{"formula": "FMgNaO4S", "sg": "C2/c, No. 15", "case": "neutral V_S defect, 32-atom simulation cell, with respect to the elemental phases", "xc": "HSE06", "remark": "doubtful: it includes the strain energy of another functional's geometry", "formation energy [eV]": 15.45}
{"formula": "MgS2Zn", "sg": "Pna21, No. 33", "case": "neutral Zn_Mg defect, 32-atom simulation cell, with respect to the elemental phases", "xc": "LDA", "formation energy [eV]": 1.02}
{"formula": "Co2FeGa", "sg": "P4/mmm, No. 123", "case": "neutral Co_Fe defect, 32-atom simulation cell, with respect to the elemental phases", "xc": "mBEEF", "remark": "doubtful: it includes the strain energy of another functional's geometry", "formation energy [eV]": 0.25}
{"formula": "LiSrZnF6", "sg": "P312", "case": "neutral Li interstitial, 27-atom cell, from the pure elements", "xc": "rev-vdW-DF2", "remark": "doubtful: it includes the strain energy of another functional's geometry", "formation energy [eV]": -5.99}
{"formula": "In3Pd2PtY3", "sg": "P31m, No. 157", "case": "neutral H_i defect, 27-atom simulation cell, with respect to the elemental phases", "xc": "r2SCAN", "formation energy [eV]": -0.50}
{"formula": "As4GaIn3", "sg": "P-4m2, No. 115", "case": "neutral V_As defect (site 4 of 5), 32-atom simulation cell, with respect to the elemental phases", "xc": "PBEsol", "formation energy [eV]": 2.03}
{"formula": "CNTaW", "sg": "P-6m2, No. 187", "case": "neutral V_W defect (next to 6 C), 32-atom simulation cell, with respect to the elemental phases", "xc": "LDA", "remark": "doubtful: it includes the strain energy of another functional's geometry", "formation energy [eV]": 6.97}
{"formula": "C2N3Ti8", "sg": "C2/m, No. 12", "case": "neutral V_Ti defect (next to 1 C and 3 N), 26-atom simulation cell, with respect to the elemental phases", "xc": "LDA", "remark": "doubtful: it includes the strain energy of another functional's geometry", "formation energy [eV]": 4.72}
{"formula": "RuRhAl2", "sg": "Fm-3m", "case": "neutral Ru vacancy, 32-atom cell, from the pure elements", "xc": "r2SCAN", "remark": "doubtful", "formation energy [eV]": 1.66}
{"formula": "NbMo3Se6Te2", "sg": "P3m1", "case": "neutral Se interstitial, 36-atom cell, from the pure elements", "xc": "HSE06", "remark": "doubtful: it includes the strain energy of another functional's geometry", "formation energy [eV]": 1.47}
{"formula": "Au4In3Sb3", "sg": "P3m1, No. 156", "case": "neutral V_Au defect (site 4 of 4), 30-atom simulation cell, with respect to the elemental phases", "xc": "r2SCAN", "formation energy [eV]": 0.39}
{"formula": "Pd2S4U", "sg": "C2/c, No. 15", "case": "neutral V_Pd defect, 28-atom simulation cell, with respect to the elemental phases", "xc": "r2SCAN", "formation energy [eV]": 1.91}